Simulation summary

compound & space group & functional & result \\
\hline
PtGa₂Te₄ & No. 87 & r2SCAN+rVV10 & average volume per atom 29 Å3/atom \\
Ca₃Pd₄Tl₄ & No. 217 & a learned potential, harmonic, on a structure that the potential relaxed and DFT didn't & lowest Γ-point optical phonon frequency from a machine-learned potential (negative if imaginary) 19 cm^-1; highest Γ-point phonon frequency without LO-TO splitting (machine-learning potential) 237 cm^-1; lowest phonon frequency at cell-doubling wavevectors from a machine-learning potential (negative if imaginary) -18 cm^-1; most negative phonon frequency (MLIP, 0 if no imaginary modes) -18 cm^-1; upper limit of the phonon spectrum predicted by an ML potential 237 cm^-1 \\
alpha-ZrNI & - & r2SCAN with independent particles and rev-vdW-DF2's gap, where absorption reaches 1 per μm & absorption onset (α = 1 μm⁻¹) 1.53 eV \\
BaSrBiSb₂ & No. 44 & anisotropic Eliashberg theory in PBEsol & Tc obtained by solving the anisotropic Eliashberg equations 5.5 K \\